Computed values

HSE predicts that a defect pair of an As dopant on a N site and a Mn dopant on a Ga site in wurtzite gallium mononitride (charge +1, spin 3/2, about Cs symmetry, nucleus: Ga with 4 N at 1.93 to 1.95 Å, 3.29 Å from the atom with the most spin, mean of 2 alike) (remark: the sign means little, as η is near 1) has a ⁶⁹Ga quadrupolar coupling constant C_Q of 6.22 MHz and a quadrupolar asymmetry parameter η_Q of 0.91.